Calculated properties

1. BaAg8S5 (P21/m): HSE06 calculated minimum direct band gap 1.76 eV, calculated electronic band gap Eg with SOC included 1.32 eV
2. CeVCl6 (C2/m): HSE06 calculated minimum direct band gap 2.35 eV